a shorted capacitor of wurtzite AlN (0001) between Pt(111) electrodes (8 cation planes thick, fcc Pt strained to fit the film, abrupt single-domain model, with 2/3 N added for each outermost cation at its top interface, polarized away from the top interface) was studied in r²SCAN+rVV10 (remark: not checked against measurements; an electrode reconstructed; an electrode reconstructed in the reference capacitor), where its change in electron barrier height at the top interface relative to the stoichiometric interface equals 0.27 eV.

Within LDA on r²SCAN+rVV10 geometries, a metal-ferroelectric-metal stack of (111)-oriented Pca2_1 Hf0.5Zr0.5O2 and Ir(111) electrodes at zero bias (6 cation planes thick, ordered alloy, fcc Ir strained to fit the film, abrupt single-domain model, polarization counted from cubic fluorite, with 1/2 F added for each outermost cation at its top interface, polarized toward the top interface) (remark: not checked against measurements) is found to have a change in electron barrier height at the top interface relative to the stoichiometric interface of 0.17 eV.

Within RPBE on r²SCAN+rVV10 geometries, a shorted capacitor of tetragonal (P4mm) BaTiO3 (001) between Pt(001) electrodes (17 cation planes thick, ending in BaO, fcc Pt strained to fit the film, abrupt single-domain model, with Ca in place of all the outermost cations at its top interface, polarized away from the top interface) (remark: not checked against measurements) is found to have a change in electron barrier height at the top interface relative to the stoichiometric interface of 0.30 eV.

a shorted capacitor of wurtzite AlN (0001) between Ti-ended TiN(111) electrodes (8 cation planes thick, rock-salt TiN strained to fit the film, abrupt single-domain model, with 1 N added for each outermost cation at its top interface, polarized away from the top interface) was studied in r²SCAN+rVV10 (remark: not checked against measurements; an electrode reconstructed; sensitive to spin in the reference capacitor), where its change in electron barrier height at the top interface relative to the stoichiometric interface equals 1.71 eV.